cubic SiC (3C, F-43m) with 3.7% of the carbon atoms replaced by phosphorus (1.8×10²¹ cm⁻³), neutral dopants arranged periodically, fixed undoped r2SCAN cell, without spin-orbit interaction by TASK on r²SCAN geometries (remark: the same calculation in HSE06 missed its lab check) => calculated E_g(charged) − E_g(neutral) for the undoped host with as many extra electrons in jellium -0.053 eV, conductivity effective mass of the undoped host with an equal electron concentration in jellium 0.354 m0, intraband plasma frequency of the pure host at equal electron doping with a homogeneous neutralizing background 2.64 eV